Calculated properties

| Formula | Method | Remark | Result |
|---|---|---|---|
| AuTa/a-ZrO₂ | r2SCAN | a learned potential made the glass | work function of the parted electrode 4.291 eV; unrelaxed work of separation 1.823 J/m² |
| crystalline Ta/a-HfO₂ | r2SCAN | a learned potential made the glass | work function of the parted electrode 4.710 eV; unrelaxed work of separation 3.428 J/m² |
| AgPb on amorphous Al2O3 | r2SCAN | a learned potential made the glass | work function of the parted electrode 3.875 eV; unrelaxed work of separation 0.252 J/m² |
| crystalline Mo₃ScN₄/a-HfO₂, with 2 O/nm² at the interface | r2SCAN | a learned potential made the glass | work function of the parted electrode 4.631 eV; unrelaxed work of separation 3.299 J/m² |
| crystalline NbVN₂/a-ZrO₂, with 2 O/nm² at the interface | r2SCAN | a learned potential made the glass | work function of the parted electrode 4.659 eV; unrelaxed work of separation 3.547 J/m² |
| AlTi/a-Al₂O₃ | r2SCAN | a learned potential made the glass | work function of the parted electrode 3.951 eV; unrelaxed work of separation 1.869 J/m² |
| largely disordered BaRe/a-HfO₂, with 4.5 O/nm² at the interface | r2SCAN | a learned potential made the glass | work function of the parted electrode 2.582 eV |
| crystalline Ta₃Zr/a-HfO₂, with 2 O/nm² at the interface | r2SCAN | a learned potential made the glass | work function of the parted electrode 4.255 eV; unrelaxed work of separation 3.134 J/m² |
| crystalline HfN/a-ZrO₂, with 7 O/nm² at the interface | r2SCAN | a learned potential made the glass | work function of the parted electrode 5.485 eV |
| La₃Ru/a-ZrO₂ | r2SCAN | a learned potential made the glass | work function of the parted electrode 2.701 eV |
| crystalline Mo₃Ta/a-Al₂O₃, with 4.5 O/nm² at the interface | r2SCAN | a learned potential made the glass | work function of the parted electrode 4.993 eV; unrelaxed work of separation 2.058 J/m² |
| crystalline CuRu/a-HfSiO₄, with 7 O/nm² at the interface | r2SCAN | a learned potential made the glass | work function of the parted electrode 5.793 eV; unrelaxed work of separation 1.029 J/m² |
| crystalline MoZrN2 on amorphous ZrO2 with 4.5 O/nm² between them | r2SCAN | a learned potential made the glass | work function of the parted electrode 5.559 eV |
| Hf₃Mn/a-Al₂O₃ | r2SCAN | a learned potential made the glass | work function of the parted electrode 3.445 eV; unrelaxed work of separation 3.668 J/m² |
| crystalline VWN₂/a-ZrO₂, with 2 O/nm² at the interface | r2SCAN | a learned potential made the glass | work function of the parted electrode 4.878 eV; unrelaxed work of separation 3.490 J/m² |
| crystalline Re on amorphous HfO2 | r2SCAN | a learned potential made the glass | work function of the parted electrode 4.999 eV; unrelaxed work of separation 2.043 J/m² |